Calculated properties

HISS run on O vacancy with extra SH, near the a-Al₂O₃/a-InGaZnO₄ interface, 0.2 Å into the amorphous InGaZnO4 from interface 1 (remark: one site in one model; the passivant doesn't stay bonded at the defect; the same calculation in HSE06 missed its lab check) finished: E_t − E_v (+4/+3), a-InGaZnO₄ = 1.18 eV, E_t − E_v (+3/+1), a-InGaZnO₄ = 2.46 eV
TASK run on oxygen-vacancy–nitrogen complex near the interface of an amorphous SiO₂ film on amorphous InGaZnO₄, 0.7 Å into the amorphous InGaZnO4 from interface 2 (remark: one site in one model; a metastable level in HSE06; the glass itself may hold the carrier; the same calculation in HSE06 missed its lab check) finished: E_t − E_v (+1/0), a-InGaZnO₄ = 0.57 eV, E_t − E_v (0/-1), a-InGaZnO₄ = 0.98 eV
TASK run on oxygen-vacancy–hydrogen complex near the interface of an amorphous HfO₂ film on amorphous InGaZnO₄, 1.0 Å into the amorphous InGaZnO4 from interface 1 (remark: one site in one model; one charge is only metastable; the glass itself may hold the carrier; the passivant doesn't stay bonded at the defect; includes a wider rearrangement of the stack; its depth differs with its charge; the same calculation in HSE06 missed its lab check) finished: E_t − E_v (+1/-1), a-InGaZnO₄ = 3.06 eV